Computed values

wolframite-type scandium tantalate (P2/c), mobile holes (h⁺) by r2SCAN + SOC => Seebeck coefficient at 900 K and a carrier concentration of 1e+18 cm⁻³ 884 μV K⁻¹, Seebeck coefficient at 900 K and a carrier concentration of 1e+19 cm⁻³ 685 μV K⁻¹, Seebeck coefficient at 900 K and a carrier concentration of 1e+20 cm⁻³ 487 μV K⁻¹, Seebeck coefficient at 900 K and a carrier concentration of 1e+21 cm⁻³ 290 μV K⁻¹
rhombohedral silver bismuth sulfide (AgBiS2) (R-3m) by HSE06 + SOC => σ/τ (undoped, 600 K) 0.021 ×10¹⁸ per Ω m s, σ/τ (undoped, 900 K) 0.34 ×10¹⁸ per Ω m s